Al2GaN3 (I4/mmm), at 10 GPa | PET-MAD-S 1.6 (machine-learned potential) (remark: without LO-TO splitting) | highest zone-center phonon frequency: 743 cm⁻¹
Al2GaBN4 (I-42m), at 3 GPa | DFT-r2SCAN | lattice constant a: 4.228 Å | lattice constant c: 8.270 Å | density: 4.280 g/cm³ | mean distance to the nearest neighbour: 1.719 Å | shortest distance from B to its first shell of neighbours: 1.611 Å | longest distance from B to its first shell of neighbours: 1.611 Å
ThCr2Si2-type SrCo2Si2 (I4/mmm) | DFT-HSE06 | formation energy: -0.32 eV per atom
Cr2MnSe4 (P-1) | HSEsol (remark: doubtful) | volume: 19.9 Å³ per atom
AuK3C4N4 (R3c) | DFT-r2SCAN | calculated smallest direct gap: 4.782 eV
TiTa2W3N6 (P3m1) | DFT-HSE06 (remark: doubtful: it includes the strain energy of another functional's geometry) | formation energy: -0.74 eV per atom
NbTa2AsP2 (Amm2) | DFT-HSE06 | calculated band gap: 0.00 eV
CdCaAsH (P63mc) | PBEsol+D3(BJ)-ATM | mean electron effective mass: 0.45 electron masses
GaLa2Ge3 (C2) | SevenNet-0 (machine-learned potential) (remark: doubtful: it relaxed to a cell whose proportions differ from the given one's by over 8%) | volume: 24.0 Å³ per atom
SrPtAs2O8 (C2/m) | DFT (LDA) (remark: doubtful: it includes the strain energy of another functional's geometry) | formation energy: -1.71 eV per atom
Ca2Ba2O2SeTe (P3m1) | r2SCAN+D3(BJ) | hole mass (harmonic mean over directions): 0.898 m_e
PbCs2Br4 (C2/m), +2% biaxial strain in the (010) plane | DFT-PBEsol (remark: without LO-TO splitting) | highest zone-center phonon frequency: 121 cm⁻¹
ZrIBr2 (Ama2) | r2SCAN+rVV10 | density of states within about 0.4 eV of the Fermi level: 0.558 states/eV per atom
Ni2SeO (Fmmm) | DFT-HSE06 | formation energy: -0.51 eV per atom
AuCuInGaTe3Se (P1) | PET-OMat-S (machine-learned potential) | formation energy: -0.29 eV per atom
Cu2CaSiTe4 (I-42m) | DFT-HSE06 | mean electron effective mass: 0.54 electron masses